Simulation summary

r2SCAN+rVV10 gives the reaction Al(OH)2* + F* → AlF(OH)2(g) at the added Al atom (originally bonded to 5 F) on α-AlF3(01-12) with one extra AlF3 formula unit (1.92 nm² slab cell) (remark: not checked against measurements) an energy required for desorption of the etch product of 4.24 eV.

r2SCAN+rVV10 gives the reaction Zr(OCH3)2* + 2 F* → Zr vacancy + ZrF2(OCH3)2(g) at a top Zr atom (originally bonded to 6 F; already out on the surface, 6.4 Å from its lattice site) on fluorine-terminated m-ZrO2(-111) with a F surface density of 18.0 nm⁻² (reconstructed surface, 1.33 nm² cell) (remark: not checked against measurements; includes a rearrangement of the surface; the surface has many rebuilt forms, and lower ones may exist; the surface is metastable, as it has a lower form) an energy required for desorption of the etch product of 3.37 eV.

r2SCAN+rVV10 gives the reaction Zr(tfac)4* → Zr(tfac)4(g) (tfac = trifluoroacetylacetonate) at the added Zr atom (originally bonded to 6 F) on β-ZrF4(100) decorated with a single ZrF4 unit (1.54 nm² slab cell) (remark: not checked against measurements; a state may be metastable; crowded by its periodic images) an energy required for desorption of the etch product of 2.18 eV.

r2SCAN+rVV10 gives the reaction Sc(CF3COO)* + 2 F* → Sc vacancy + ScF2(CF3COO)(g) at a top Sc atom (originally bonded to 5 F) on 5-fold site on the ScF3(100) surface (1.62 nm² slab cell) (remark: not checked against measurements; includes a rearrangement of the surface; the vacancy's form may be peculiar to r2SCAN+rVV10) an energy required for desorption of the etch product of 5.80 eV.

RPBE//r2SCAN+rVV10 predicts that the reaction Sn(acnac)2* + 2 F* → Sn vacancy + SnF2(acnac)2(g) (acnac = 4-iminopent-2-en-2-olate) at a top Sn atom (originally bonded to 6 F) on (001) surface of SnF4 (1.65 nm² slab cell) (remark: not checked against measurements) has an energy required for desorption of the etch product of 1.44 eV.

RPBE//r2SCAN+rVV10 predicts that the reaction Ga(Me2amd)* + 2 F* → Ga vacancy + GaF2(Me2amd)(g) (Me2amd = N,N'-dimethylacetamidinate) at a top Ga atom (originally bonded to 5 F) on non-crystalline GaF3 (1.39 nm² slab cell) (remark: not checked against measurements; one site of one small amorphous model) has an energy required for desorption of the etch product of 1.48 eV.